La4Lu2IrTe2 (Amm2) by optPBE-vdW (remark: doubtful: the cell and its end members may not have kept one structure) -> formation energy referenced to the P-62m phases of La6IrTe2 and Lu6IrTe2 118.5 meV atom⁻¹
CdZn2O3(100) (I-4m2), 8.3 Å thick film by WC -> CBM depth below vacuum 4.49 eV
HfSnS4 (P-3m1), neutral Hf vacancy defect (v_{Hf}), 36-site supercell by vdW-DF2 -> computed largest spacing between adjacent energy levels near the Fermi level 0.769 eV, computed gap between the highest occupied and lowest unoccupied levels 0.769 eV
MgCd2Te3(110) (Cmc21), 13.5 Å thick film by GAM -> CBM depth below vacuum 3.66 eV